According to counterpoise-corrected MP2/CBS with CCSD(T) correction for pairs, the structure with chemical formula (HF)(H2O)(C2H5OH) has a percentage of the interaction energy beyond two-body terms of 15.5 % and a binding energy of the most weakly bound molecule of 44.2 kJ mol⁻¹.